Computed values

HfO<sub>2</sub> (amorphous, 6.7 surface OH per nm²), C atom (bonded to 3 H and C; one of 4 alike) of intact adsorbed SiH3(NiPr2), at a coverage of 0.84/nm²
functional: HSE06 ΔSCF on r2SCAN+rVV10 geometries
remark: not checked against measurements; one small patch, and a learned potential made the glass
C 1s binding energy shift relative to C bonded to 3 H and C in gas-phase SiH<sub>3</sub>(NiPr<sub>2</sub>): -0.37 eV